anatase (TiO₂), substitutional Fe on the Ti site by DD-RSH-CAM (remark: a charge may not be stable; this method missed its lab check on levels) → 300 K emission peak width (FWHM) for capture of a CBM electron by the 0 charge state 0.78 eV
monoclinic ZrO₂, substitutional Ba on the Zr site by DD-RSH-CAM → 300 K emission peak width (FWHM) for capture of a CBM electron by the -1 charge state 0.82 eV
β-Ga2O3 (space group C2/m), Na on Ga's site, on the 4i site with 6 O neighbours at a mean 1.99 Å by HSE06 → 300 K emission peak width (FWHM) for capture of a CBM electron by the -1 charge state 0.69 eV
tetragonal BaTiO₃ (space group P4mm), substitutional Cu on the Ti site by DD-RSH-CAM (remark: the perfect host is probably unstable at 0 K; this method missed its lab check on levels) → 300 K emission peak width (FWHM) for capture of a CBM electron by the -1 charge state 0.67 eV